DFT results

compound, space group, case, method, remark, result
tetragonal Cr₂Mn₃Al, "P4/mmm, #123", under 10 GPa pressure, r2SCAN meta-GGA, -, cell volume per atom 10.8 Å³/atom
trigonal RbCdTlCl₆, "P312, #149", -, DSH, -, theoretical E_g 5.73 eV
Mg3Ni2Pd4Sb3, Imm2, -, MACE-MPA-0 (machine-learned potential), -, cell volume per atom 16.6 Å³/atom
orthorhombic CrIn₂SbO₈, "Cmmm, #65", fixed MoIn₂SbO₈ cell, HSE06 hybrid DFT, -, theoretical E_g 1.48 eV
Ge4SnTe5, R-3m, -, DFT-LDA, doubtful: it includes the strain energy of another functional's geometry, formation energy from the elements -0.10 eV atom⁻¹
tetragonal SrRh₂B₂N, "I4/mmm, #139", under 2.5 GPa pressure, SevenNet-l3i5 (machine-learned potential), -, cell volume per atom 12.9 Å³/atom
tetragonal Na₂CdSnS₄, "I-4, #82", -, r2SCAN+D3(BJ), -, mean electronic dielectric constant ε_∞ 4.150; zero-frequency electronic refractive index (directional average) 2.037; double refraction (n_e − n_o) 0.033
monoclinic RbHI₂, "C2/c, #15", -, HSE06 hybrid DFT, -, theoretical smallest direct gap 5.058 eV
hexagonal ordered Mg₀.₇₅Zn₀.₂₅O, "P-6m2, #187", -, PET-MAD-S 1.6 (machine-learned potential), -, cell volume per atom 11.1 Å³/atom
W3Ge4Si2, C222, -, AM05, -, cell volume per atom 14.3 Å³/atom
Pd3TeS2Se3, P3m1, -, HSE06+D3(BJ), -, theoretical E_g 0.00 eV
rhombohedral CdSiN₂, "R-3m, #166", fixed CdCN₂ cell, DFT (PBEsol), -, wavenumber of the lowest-lying optical phonon at the Brillouin zone centre (negative if imaginary) -97.08 1/cm